First-principles data

YCo2B2 (I4/mmm, No. 139) | r²SCAN (remark: not checked against measurements) | specific Sharvin conductance, (001) plane: 0.665 ×10¹⁵ S/m² | specific Sharvin conductance, (100) plane: 0.428 ×10¹⁵ S/m² | specific Sharvin conductance, (110) plane: 0.477 ×10¹⁵ S/m² | specific Sharvin conductance, (101) plane: 0.478 ×10¹⁵ S/m² | specific Sharvin conductance, (111) plane: 0.484 ×10¹⁵ S/m² | ⟨G/A⟩ in the ballistic limit, averaged over all plane normals: 0.523 ×10¹⁵ S/m²
H-transfer step from adsorbed CH3CH2CH2C to the Ir(111) surface, CH3CH2CH2C* → CH2CH2CH2C* + H* | RPBE//rev-vdW-DF2 (remark: not checked against measurements) | reaction energy relative to isolated adsorbed species, without coadsorbate interactions: 0.39 eV
LaRh (Cmcm), axes a < c < b | PBEsol | lattice parameter a: 3.931 Å | lattice constant b: 11.212 Å | lattice constant c: 4.106 Å
layered hexagonal GaN alloyed with B (25% of the cation sublattice), flat layers imposed, zero external stress, random alloy modelled by one Ga36B12N48 SQS | LDA (remark: not checked against measurements) | lattice parameter a: 3.042 Å | c: 5.147 Å
gas-phase dissociative electron attachment e⁻ + Ir(hfac)(C2H4)2 → Ir(C2H4)2⁻ + hfac, hfac: hexafluoroacetylacetonato | PBE0-D3(BJ)//ωB97X-D3(BJ) (remark: not checked against measurements) | 0 K thermochemical limit for the reaction: 3.26 eV
TaC (Fm-3m, No. 225), Li in solid solution, chemical potentials bounded by the elemental phases or spontaneous vacancy formation, competing compounds not considered | optB86b-vdW on r2SCAN geometries (remark: not checked against measurements) | equilibrium interstitial diffusion activation energy Q in the Ta-rich limit, measured from its lowest-energy site: 5.48 eV | equilibrium interstitial diffusion activation energy Q in the C-rich limit, measured from its lowest-energy site: 6.08 eV
gas-phase reaction GeCl4(C2H4) → GeCl4 + C2H4 | CCSD(T)//PBE0-D3(BJ) (remark: not checked against measurements; a ligand is only loosely held) | bond dissociation energy at 298 K (as an enthalpy): 4.8 kJ/mol
elementary step AlH(N(CH3)3)* → AlH* + N(CH3)3* over the Al/Co-terminated CoAl(110) slab | rev-vdW-DF2 (remark: this method puts whole depositions too far uphill) | reaction energy relative to isolated adsorbed species, without coadsorbate interactions: 0.53 eV